With GGA-PBEsol, we obtain for the (010) surface of Ga3AlN4 (space group Cm) (6.3 Å film) a surface energy σ of 1.98 J m-2.

Calculations on the hafnium oxide(100) surface (space group P4₂/nmc, No. 137) (3.6 Å slab) with r2SCAN meta-GGA (remark: doubtful: it includes the strain energy of another functional's geometry) yield a surface energy σ of 1.14 J m-2.

With PET-OMAD-S (machine-learned potential), we obtain for the indium phosphide(110) surface (12.6 Å slab) a surface energy σ of 0.69 J m-2. As measured, the (110) surface of InP (F-43m) has a surface energy of 0.86 J/m² (single crystal, (110) face, indentation bend fracture).

With DFT-LDA, we obtain for the ordered Mg₀.₅Zn₀.₅F₂(100) surface (space group P-42₁m, No. 113) (9.5 Å slab) (remark: doubtful: it includes the strain energy of another functional's geometry) a surface energy σ of 0.86 J m-2.

Calculations on the ordered Zr₀.₅Ti₀.₅O₂(001) surface (space group P2/c, No. 13) (7.6 Å slab) with GGA-PBE yield a surface energy σ of 1.03 J m-2.

Calculations on the ordered PbS₀.₅Se₀.₅(11-20) surface (space group R-3m, No. 166) (4.2 Å slab) with r2SCAN meta-GGA (remark: doubtful: it includes the strain energy of another functional's geometry) yield a surface energy σ of 0.23 J m-2.

With GGA-PBEsol, we obtain for the (10-10) surface of CsCdBr3 (space group P63/mmc) (13.2 Å film) a surface energy σ of 0.08 J m-2.

With GGA-PBEsol, we obtain for the (100) surface of alpha-KHF2 (space group I4/mcm) (14.0 Å film) a surface energy σ of 0.24 J m-2.

Calculations on the Hf₂Zr₂CN₃(11-20) surface (space group R3m, No. 160) (8.1 Å slab) with PET-OMAD-S (machine-learned potential) yield a surface energy σ of 3.01 J m-2.

With optB88-vdW, we obtain for the (100) surface of tetragonal WSi2 (space group I4/mmm) (9.7 Å film) a surface energy σ of 2.72 J m-2.

Calculations on the ordered Ge₀.₅Si₀.₅O₂(001) surface (space group P-42₁m, No. 113) (16.7 Å slab) with GGA-PBEsol yield a surface energy σ of 2.67 J m-2.

Calculations on the IrPtSi₂(100) surface (space group Pmn2₁, No. 31) (7.1 Å slab) with WC (remark: doubtful: it includes the strain energy of another functional's geometry) yield a surface energy σ of 2.14 J m-2.

Calculations on the SiGe₅C₆(10-10) surface (space group P31m, No. 157) (9.5 Å slab) with DFT-LDA (remark: doubtful: it includes the strain energy of another functional's geometry) yield a surface energy σ of 1.30 J m-2.

With GGA-PBE, we obtain for the (010) surface of MnVP2 (space group Pmn21) (10.6 Å film) (remark: doubtful: it includes the strain energy of another functional's geometry) a surface energy σ of 2.45 J m-2.

With DFT-LDA, we obtain for the (110) surface of BN (space group F-43m) (12.8 Å film) a surface energy σ of 3.48 J m-2.

With r2SCAN+SOC, we obtain for the ordered Ti₀.₅Zr₀.₅N(110) surface (space group P4/mmm, No. 123) (8.8 Å slab) (remark: doubtful: it includes the strain energy of another functional's geometry) a surface energy σ of 1.45 J m-2.